Calculated properties

Calculations on a Mg interstitial in alpha-Ga₂O₃ [R3̄c] (charge +2, no free-carrier scattering, 1e20 defects/cm³, averaged over directions) with r2SCAN + T-matrix and Boltzmann transport (remark: this method missed its lab check on dopants that give free carriers; the defect's scattering is probably a little low) yield a lattice thermal conductivity at 200 K of 20.8 W/(m K), a lattice thermal conductivity at 400 K of 10.2 W/(m K) and a lattice thermal conductivity at 600 K of 6.90 W/(m K).
Calculations on C at the Al position in alpha-Al₂O₃ (charge -1, no free-carrier scattering, 1e20 defects/cm³, averaged over directions) with HSE06 (partly with r2SCAN force constants) + T-matrix and Boltzmann transport (remark: the same calculation in r2SCAN missed its lab check on dopants that give free carriers; the defect's scattering is probably a little low) yield a lattice thermal conductivity at 200 K of 47.0 W/(m K), a lattice thermal conductivity at 400 K of 21.0 W/(m K) and a lattice thermal conductivity at 600 K of 14.3 W/(m K).
Calculations on F at the P position in zinc-blende BP (charge -1, 1 unpaired electron, F relaxed off the site, no free-carrier scattering, 1e20 defects/cm³) with r2SCAN + T-matrix and Boltzmann transport (remark: this method missed its lab check on dopants that give free carriers; leaves out scattering by the defect's spin or reorientation) yield a lattice thermal conductivity at 200 K of 244 W/(m K), a lattice thermal conductivity at 400 K of 118 W/(m K) and a lattice thermal conductivity at 600 K of 86.2 W/(m K).
With HSE06 (partly with r2SCAN force constants) + T-matrix and Boltzmann transport, we obtain for Pb at the In position in zinc indium gallium oxide (ZnInGaO₄) [R3m] (ordered model, charge +1, no free-carrier scattering, 1e20 defects/cm³, averaged over directions) (remark: the same calculation in r2SCAN missed its lab check on dopants that give free carriers; the defect's scattering is probably a little low; the real, disordered material conducts heat much less well) a lattice thermal conductivity at 200 K of 35.3 W/(m K), a lattice thermal conductivity at 400 K of 15.6 W/(m K) and a lattice thermal conductivity at 600 K of 10.0 W/(m K).
Calculations on Pb on Zn's site in wurtzite ZnO [P63mc] (neutral, 1e20 defects/cm³, averaged over directions) with r2SCAN + T-matrix and Boltzmann transport (remark: this method missed its lab check) yield a lattice thermal conductivity at 200 K of 34.0 W/(m K), a lattice thermal conductivity at 400 K of 19.7 W/(m K) and a lattice thermal conductivity at 600 K of 13.5 W/(m K).
With r2SCAN + T-matrix and Boltzmann transport, we obtain for I at the C position in 3C-SiC (charge +1, no free-carrier scattering, 1e20 defects/cm³) (remark: this method missed its lab check on dopants that give free carriers; the defect's scattering is probably a little low; may not be converged in the phonon mesh) a lattice thermal conductivity at 200 K of 222 W/(m K), a lattice thermal conductivity at 400 K of 151 W/(m K) and a lattice thermal conductivity at 600 K of 115 W/(m K).